Simulation summary

## Na2ScPaS4 in P2/m
DFT-r2SCAN results
volume: 21.6 Å³ per atom